Computed values

Q: What does r²SCAN+U give for NbV3O8 [Pmma, No. 51]?
A: The shear modulus G is 96 GPa and the E is 249 GPa.

Q: What does r²SCAN+rVV10 give for ZnInSbSe [R3m, No. 160]?
A: The V/N is 29 Å³ per atom.

Task: estimate the phonons alone in r²SCAN, at 300 K result for Ba2Pd3 [Cmce].
Answer: electron λ_mfp (300 K, r2SCAN, any SOC correction applied) 17.3 nm and r2SCAN electron-phonon resistivity at 300 K, SOC-corrected where applicable 32.62 μΩ cm

Q: What does Boltzmann equation in r²SCAN, with O's mass set to 22 give for NdOCl [P4/nmm] (temperature: 300, mass of: O, mass: 22.0)?
A: The orientation-averaged phonon thermal conductivity at 300 K from the Boltzmann transport equation using r²SCAN and a modified mass for one element is 5.47 W m-1 K-1, the lattice thermal conductivity along the most conductive direction at 300 K (BTE, r2SCAN, atomic mass of one element changed) is 7.18 W m-1 K-1, the minimum over directions of the lattice thermal conductivity κl at 300 K from r2SCAN Boltzmann transport with mass substitution on one element is 2.04 W m-1 K-1, the ratio of κph along the most conductive direction to that along the least conductive at 300 K with one element assigned a different mass (Boltzmann transport, r²SCAN meta-GGA) is 3.52, the orientationally averaged lattice thermal conductivity κl at 300 K with monoisotopic elements and mass substitution on one species (Peierls–Boltzmann equation, r2SCAN) is 5.53 W m-1 K-1 and the mean phonon Γ/ω at 300 K (r2SCAN BTE, atomic mass of one species altered) is 2.13 %.

Task: estimate the r2SCAN result for MoZn7 (111) [Fm-3m, No. 225].
Answer: surface energy 1.2 J/m²

Q: What does DD-RSH-CAM with spin-orbit coupling give for rock salt SrS [Fm-3m, No. 225]?
A: The theoretical DD-RSH-CAM minimum direct gap minus fundamental gap is 0.53 eV.

Task: estimate the r²SCAN, with independent particles result for Nb3Cr3N [Fd-3m].
Answer: film extinction coefficient at 193 nm 2.52 and film n at 193 nm 1.29

Q: What does r²SCAN+rVV10 give for Nb2PtTe6 (001) [C2/m, No. 12]?
A: The surface energy is 0.3 J/m².

Task: estimate the r²SCAN+rVV10 result for Li4CdIn3 [Im-3m].
Answer: ωp,a 7.39 eV, ωp,b 7.39 eV, unscreened plasma frequency along c 7.39 eV and free-carrier plasma frequency along the direction where it is highest 7.39 eV

Task: estimate the r²SCAN+rVV10 result for ScPt2In2 (01-12) [P-3m1, No. 164].
Answer: work function 4.4 eV

Q: What does QSGW give for PbSnTeSe [R3m, No. 160]?
A: The Eg^dir (QSGW) is 0.53 eV.

Task: estimate the r²SCAN, from the optical spectrum result for SmRhSn [P-62m, No. 189].
Answer: ωp,intra 3.31 eV

Task: estimate the r2SCAN result for La2MgIn8 (113) [P4/mmm, No. 123].
Answer: surface energy 0.7 J/m²

Q: What does r²SCAN, for the best-conducting or the mean polarisation give for La2Ni4CuSb3 [P-4m2, No. 115] (remark: above a zero of ε1 at 1.17 eV that is too damped to count)?
A: The first plasmon energy Ep (best-conducting or mean polarisation) is 13.85 eV.

Task: estimate the r2SCAN result for CaMg4Zn2 [P4_2/mnm, No. 136].
Answer: shear modulus G 21 GPa and E 53 GPa

Task: estimate the perturbation theory (r²SCAN) result for GaN.
Answer: high-frequency dielectric constant used as input to AMSET 5.4

Q: What does HSE06 give for BiScO4 [I4_1md, No. 109]?
A: The formation energy from the elements is -2.0 eV atom⁻¹.

Task: estimate the r2SCAN result for Ni5Pt3 [P4/mmm, No. 123] (remark: the magnetic order is undecided).
Answer: net spin moment 0.6 μB/atom

Q: What does phonons alone in r²SCAN, at 300 K give for CaIn2 [P63/mmc]?
A: The electronic mean free path ℓ at T = 300 K calculated with r²SCAN is 29.5 nm.

Q: What does PBEsol give for NaIn2Ga [P4/mmm, No. 123]?
A: The ρ_calc is 5.90 g/cc, the energy above the convex hull of competing phases is 74 meV atom⁻¹ and the DOS at the Fermi level is 0.46 per eV per atom.

Task: estimate the r2SCAN result for A15 Nb3Ge (211) [Pm-3n, No. 223].
Answer: surface energy 2.0 J/m²

Q: What does r²SCAN+U give for Sr3Ga2P4 [C2/c]?
A: The theoretical smallest valence-to-conduction band separation at the same k-point is 1.53 eV.

Task: estimate the Boltzmann equation in r²SCAN, with Ce's mass set to 40 result for CeGaSbO6 [P312, No. 149] (temperature: 300, grain: 20, mass of: Ce, mass: 40.0).
Answer: average lattice thermal conductivity at 300 K for a grain size of 20 nm (BTE, r2SCAN, atomic mass of one element modified) 4.37 W m-1 K-1

Q: What does r2SCAN give for NdTb [P63/mmc] (remark: 4f moments left out; the magnetic order is undecided)?
A: The maximum atomic magnetic moment μ_max is 0.17 μ_B, the saturation magnetization is 0.00 T, the modulus of the electron spin polarization P(EF) is 0.00 % and the FM stabilisation energy against the most favourable competing order is -2 meV per magnetic atom.